Simulation summary

| Formula | Space group | Case | Theory | Remark | Result |
|---|---|---|---|---|---|
| tetragonal scheelite BiVO4 | - | +3% equibiaxial strain in (110), other strain components zero | optB88-vdW | - | energy relative to the unstrained cell 18.34 meV/atom; mean in-plane stress, positive in tension 6.016 GPa |
| 2H-CuAlO2 | P63/mmc | +1.6% biaxial strain in the (10-10) plane | optB88-vdW | - | energy relative to the unstrained cell 6.932 meV/atom; mean in-plane stress, positive in tension 6.897 GPa |
| BN | F-43m | +3% shear strain between [110] and [001] | PBEsol+D3 | - | energy relative to the unstrained cell 7.674 meV/atom; shear stress 13.93 GPa |
| kesterite-type Cu2ZnGeTe4 | - | under biaxial strain of -1.5% in the (001) plane | r2SCAN+D3(BJ)-ATM+SOC | - | energy relative to the unstrained cell 2.884 meV/atom; mean in-plane stress, positive in tension -1.167 GPa |
| La2PdSi3 | #25 | under biaxial strain of +3% in the (001) plane | PET-MAD-S 1.6 (machine-learned potential) | - | energy relative to the unstrained cell 13.72 meV/atom; mean in-plane stress, positive in tension 3.235 GPa |
| YFe2GeSi | #107 | under biaxial strain of -0.75% in the (001) plane | HSE06 | doubtful | energy relative to the unstrained cell 1.080 meV/atom; mean in-plane stress, positive in tension -1.865 GPa |
| LiSn2I5 | #5 | +2% uniaxial strain parallel to [100] | PET-OMAD-S+D3(BJ) (machine-learned potential) | - | energy relative to the unstrained cell 0.968 meV/atom; uniaxial stress, positive in tension 0.453 GPa |
| AgIn3Sb2Te2 | #115 | under biaxial strain of +3% in the (001) plane | optB88-vdW | - | energy relative to the unstrained cell 7.613 meV/atom; mean in-plane stress, positive in tension 1.079 GPa |
| Bi2SiO5 | Cmc21 | +1.2% shear strain between [001] and [010] | SevenNet-l3i5+D3(BJ) (machine-learned potential) | - | energy relative to the unstrained cell 0.314 meV/atom; shear stress 0.601 GPa |
| Cu2HgSnS4 | I-42m | -1.6% uniaxial strain along [100] | r²SCAN | - | energy relative to the unstrained cell 0.696 meV/atom; uniaxial stress, positive in tension -0.639 GPa |
| Bi2GeO5 | #36 | under biaxial strain of +1% in the (001) plane | r2SCAN+rVV10 | - | energy relative to the unstrained cell 1.758 meV/atom; mean in-plane stress, positive in tension 1.927 GPa |
| InAl3Sb2As2 | #8 | under biaxial strain of -1.6% in the (010) plane | r2SCAN+D4 | - | energy relative to the unstrained cell 5.544 meV/atom; mean in-plane stress, positive in tension -2.069 GPa |
| wurtzite AlAs | - | ε = +2.4% along [0001], all other strain components zero | r²SCAN | - | energy relative to the unstrained cell 6.421 meV/atom; uniaxial stress, positive in tension 3.699 GPa |
| Al2PAs | #156 | -1.5% uniaxial strain parallel to [0001] | GFN1-xTB (tight binding) | - | energy relative to the unstrained cell 1.865 meV/atom; uniaxial stress, positive in tension -1.853 GPa |
| Mo2SSe2Te | #6 | +2% equibiaxial strain in (001), other strain components zero | SevenNet-l3i5+D3(BJ) (machine-learned potential) | - | energy relative to the unstrained cell 9.882 meV/atom; mean in-plane stress, positive in tension 3.738 GPa |
| Mg2Cd3Se5 | #119 | under biaxial strain of -0.5% in the (001) plane | PET-OMat-S+D3(BJ) (machine-learned potential) | - | energy relative to the unstrained cell 0.172 meV/atom; mean in-plane stress, positive in tension -0.203 GPa |
| Ag2PbBr4 | #12 | under biaxial strain of +1.5% in the (010) plane | r²SCAN | doubtful: it relaxed to a cell whose proportions differ from the given one's by over 8% | energy relative to the unstrained cell 1.198 meV/atom; mean in-plane stress, positive in tension 0.393 GPa |
| Pb5SeTe4 | #12 | under biaxial strain of +2% in the (010) plane | r²SCAN | - | energy relative to the unstrained cell 6.746 meV/atom; mean in-plane stress, positive in tension 1.555 GPa |
| ScAl3N4 | #38 | under biaxial strain of -1% in the (010) plane | GGA-PBEsol | - | energy relative to the unstrained cell 2.467 meV/atom; mean in-plane stress, positive in tension -3.343 GPa |
| Ba2Ag2S2Se | C2/m | +1.5% biaxial strain in the (001) plane | r²SCAN | - | energy relative to the unstrained cell 3.578 meV/atom; mean in-plane stress, positive in tension 1.312 GPa |
| HfZrNiS4 | Cm | -1% biaxial strain in the (001) plane | GGA-PBEsol | - | energy relative to the unstrained cell 2.140 meV/atom; mean in-plane stress, positive in tension -1.878 GPa |
| Sc4PAs3 | #65 | ε = +3% along [010], all other strain components zero | PET-OMat-S (machine-learned potential) | - | energy relative to the unstrained cell 9.510 meV/atom; uniaxial stress, positive in tension 4.744 GPa |
| rutile GeO2 | #136 | +2.4% uniaxial strain parallel to [110] | PET-OMAD-S+D3(BJ) (machine-learned potential) | - | energy relative to the unstrained cell 6.760 meV/atom; uniaxial stress, positive in tension 9.402 GPa |
| Hf3SSe2Te3 | P3m1 | -1.5% biaxial strain in the (0001) plane | HSE06+D3(BJ) | doubtful | energy relative to the unstrained cell 4.183 meV/atom |
| 2H-ScCuO2 | #194 | -2% uniaxial strain parallel to [1-100] | r2SCAN+D3(BJ)-ATM | - | energy relative to the unstrained cell 3.016 meV/atom; uniaxial stress, positive in tension -3.825 GPa |
| Ga4TeS3 | #156 | under biaxial strain of -1.5% in the (0001) plane | r2SCAN+rVV10 | - | energy relative to the unstrained cell 4.805 meV/atom; mean in-plane stress, positive in tension -2.199 GPa |
| Ga2Se2Te | #109 | under biaxial strain of -4.5% in the (110) plane | LDA | - | energy relative to the unstrained cell 17.14 meV/atom; mean in-plane stress, positive in tension -2.447 GPa |
| AlB4N5 | #119 | +1% uniaxial strain parallel to [110] | r²SCAN | - | energy relative to the unstrained cell 1.047 meV/atom; uniaxial stress, positive in tension 5.446 GPa |
| CrSiTe3 | #148 | ε = +2.4% along [1-100], all other strain components zero | PET-OMat-S+D3(BJ) (machine-learned potential) | - | energy relative to the unstrained cell 4.315 meV/atom; uniaxial stress, positive in tension 2.236 GPa |
| CsK4CuO2Se | #123 | -0.75% uniaxial strain parallel to [001] | MACE-MPA-0 (machine-learned potential) | - | energy relative to the unstrained cell 0.278 meV/atom; uniaxial stress, positive in tension -0.409 GPa |
| β-Cu2HgI4 | #121 | +1.5% uniaxial strain parallel to [001] | r²SCAN | - | energy relative to the unstrained cell 0.355 meV/atom; uniaxial stress, positive in tension 0.231 GPa |
| half-Heusler TiPdGe | - | under biaxial strain of -1.5% in the (110) plane | PET-OMat-S (machine-learned potential) | - | energy relative to the unstrained cell 6.260 meV/atom; mean in-plane stress, positive in tension -3.840 GPa |